Calculated properties

bare Rh(111), surface Rh atom (bonded to 9 Rh, and to O of the adsorbate; 0.1 Å above the adsorbate-free surface's top heavy atom; one of 6 alike) beside reacted O3 (split into O (on Rh) and O2 (on Rh)), coverage 1.01 per nm² by r2SCAN+rVV10 (remark: other products may be lower) => Rh-Rh bond length (min) 2.62 Å, max. Rh-Rh bond distance 2.73 Å, distance from surface Rh to the bonded O atom of the adsorbate 2.08 Å